HSE predicts that Rb4Cu3Br10 (I4/mmm, No. 139) has a calculated Eg of 0.00 eV. HSE predicts that Sc2FePtC (P4/mmm, No. 123) has a calculated Eg of 0.00 eV. HSE gives ZnSO4·4H2O (P21/c, No. 14) a calculated Eg of 6.92 eV. HSE gives LiTiCoH6 (F-43m, No. 216) a calculated Eg of 0.17 eV. r²SCAN predicts that Mn5Si (P4/mmm, No. 123) has a calculated Eg of 0.00 eV. HSE gives NaTbS2 (R-3m, No. 166) (remark: 4f levels left out) a calculated Eg of 3.17 eV. GW (G₀W₀@r2SCAN) gives ordered Ga0.75Al0.25N (Cm, No. 8) a calculated Eg of 4.09 eV. In experiments on Ga0.75Al0.25N (alloy, amorphous), the optical gap is 4.1 eV (film, from transmission cutoff near 300 nm, UV-visible transmission). r²SCAN predicts that LaMgPd (P-62m, No. 189) has a calculated Eg of 0.00 eV. HSE predicts that CoCrTe2 (P21/c, No. 14) has a calculated Eg of 0.22 eV. HSE gives ordered EuI1.5Br0.5 (P3m1, No. 156) a calculated Eg of 2.95 eV. HSE predicts that SrAg2SnSe2S2 (C2, No. 5) has a calculated Eg of 0.86 eV. r²SCAN predicts that La3RhIr (C2/m, No. 12) has a calculated Eg of 0.00 eV. HSE predicts that CrSbS (P213, No. 198) has a calculated Eg of 1.12 eV. HSE predicts that C7H6N2 (P21, No. 4) has a calculated Eg of 4.23 eV. HSE gives CdScPuO6 (P-31c, No. 163) a calculated Eg of 2.76 eV. HSE gives Sr6N2Te3 (R-3c, No. 167) a calculated Eg of 2.50 eV.